With PBE, we obtain for HfTi3CN3 (Amm2) (remark: doubtful: it includes the strain energy of another functional's geometry) an E_f of -1.58 eV/atom.